DFT results

Ga2Ag2Ca (space group P4/nmm, #129) by r2SCAN → DOS near EF (about ±0.4 eV) 0.416 states/eV per atom
Pd12VY3 (space group P4/mmm, #123) by N12 → DOS near EF (about ±0.4 eV) 0.551 states/eV per atom
Co6Ge2Si (space group P-62m, #189) by WC → DOS near EF (about ±0.4 eV) 1.273 states/eV per atom, near-EF spin polarization -56.29 %, largest local spin magnetic moment μ_spin 0.995 Bohr magnetons
Al3CoRh2 (space group P4/mmm, #123), Rh_Co^0 center, 24-atom cell by LDA → DOS near EF (about ±0.4 eV) 0.315 states/eV per atom, net μ_spin per cell 0.000 Bohr magnetons, largest local spin magnetic moment μ_spin 0.000 Bohr magnetons